First-principles data

crystal & system & theory & remark & result \\
\hline
slab model of the orthorhombic Pca21 ZrO$_2$ (100) surface (free-standing, 6 cation layers) & polar axis [001], H$_2$O-covered surfaces (2 H$_2$O/26 Å² each) & r²SCAN on r²SCAN+rVV10 geometries & not checked against measurements & energy relative to the bulk monoclinic (P21/c) phase and free H2O at 0 K 14.7 meV per cation; energy of the crystal that it was cut from relative to the bulk monoclinic (P21/c) phase 50.0 meV per cation \\
unsupported (001) nanosheet comprising 2 cationic layers of m-HfO$_2$ (P21/c) & H$_2$O coverage of 2 per 26 Å² on each side & one-shot HSE06 on r²SCAN+rVV10 orbitals and geometries & not checked against measurements & energy relative to the bulk monoclinic (P21/c) phase and free H2O at 0 K 32.7 meV per cation \\
unsupported 2-cation-layer Hf$_{0.5}$Zr$_{0.5}$O$_2$ (101) slab cleaved from the tetragonal P42/nmc phase & indexed using lattice parameters 3.6, 3.6 and 5.2 Å, alternating planes of hafnium and zirconium, uptake of 4 H$_2$O per 45 Å² cell on each face & r²SCAN on r²SCAN+rVV10 geometries & not checked against measurements & energy relative to the bulk monoclinic (P21/c) phase and free H2O at 0 K -135.2 meV per cation; energy of the crystal that it was cut from relative to the bulk monoclinic (P21/c) phase 114.1 meV per cation \\